Calculated properties

monoclinic Ti2HfMg3N6 [C2/m] | r²SCAN+D3(BJ)-ATM (remark: doubtful: it includes the strain energy of another functional's geometry) | energy of formation: -1.64 eV/atom